Computed values

When the (100) surface of tetragonal Ca₂CuFeO₃S in P4/nmm, tetragonal (7.5 Å thick layer) is calculated with HSE06 (remark: doubtful: it includes the strain energy of another functional's geometry), the surface energy is 0.7 J/m2.

We ran PBEsol on the (100) surface of MgAc2O4 in I4/mmm (7.9 Å film) and found that its ionization energy is 4.1 eV.

When a (11-20) film of In2CoNiSb2 (about 9 Å thick ({110} on the underlying cubic axes), with Au for the outermost Co) is calculated with HISS (remark: doubtful), the work function is 4.4 eV.

We ran rMS-RPBEl on a neutral vacancy on the In sublattice in cubic BaPt₄In in F4̄3m, cubic (24-atom host supercell, chemical potentials taken from the elemental phases) (remark: doubtful: it includes the strain energy of another functional's geometry) and found that its formation energy is 0.8 eV.

We ran PBEsol on a thin (001)-oriented layer of ZrIr₂Si (with a thickness of about 10 Å, orientation given in the ordered crystal's own axes) and found that its density of states within about 0.2 eV of the Fermi level is 0.643 states/eV per atom.

We ran WC on the (100) surface of monoclinic PtAg₂ in P2/m, monoclinic (13.9 Å thick layer) and found that its density of states within about 0.2 eV of the Fermi level is 0.432 states/eV per atom.

We ran r²SCAN on the (100) surface of orthorhombic Ti₃Pt₂NiGe₃ in Imm2, orthorhombic (8.2 Å thick layer) and found that its mean distance to the nearest neighbour is 2.432 Å, its distance between the film's outermost nuclei is 6.286 Å and its shortest distance between two atoms is 2.347 Å.

When the (100) surface of tetragonal NbRh₂Zn in I4/mmm, tetragonal (8.1 Å thick layer) is calculated with PBEsol, the surface energy is 2.5 J/m2.

When the (110) surface of orthorhombic TlPbBr₃ in Cmcm, orthorhombic (12.4 Å thick layer) is calculated with r2SCAN+rVV10, the ionization energy is 6.5 eV.

When the (101̄0) surface of rhombohedral AuBi₂Sb in R3̄m, rhombohedral (5.0 Å thick layer) is calculated with EV93, the work function is 3.3 eV.

We ran r²SCAN on the (101) surface of tetragonal Y₅PtZn₄ in P4/mmm, tetragonal (13.8 Å thick layer) and found that its density of states within about 0.2 eV of the Fermi level is 0.889 states/eV per atom.

When the (100) surface of Pt4Ni5 in I4/mmm (11.7 Å film) is calculated with PBEsol, the net magnetic moment is 0.5 μB/atom.